Q: What does DFT (r2SCAN) give for CsSr4YAs4 (C2/m)?
A: The calculated density is 4.38 g/cm³, the ΔE vs. competing phases is 217 meV/atom and the E$_{coh}$ is 3.47 eV atom⁻¹.